Calculated properties

When MoCl5 on Ir(111) precovered with 0.25 ML O in fcc sites, (2×2) cell (coverage 0.98 per nm², intact) is calculated with r2SCAN+rVV10 (remark: at best metastable, as a reacted form is lower in r2SCAN+rVV10; a bond of the surface opens), the shortest Cl_ads–Ir_surf bond distance is 2.36 Å, the shortest Mo_ads–O_surf bond distance is 1.76 Å and the largest change in Mo–Cl bond distance upon adsorption is 0.362 Å.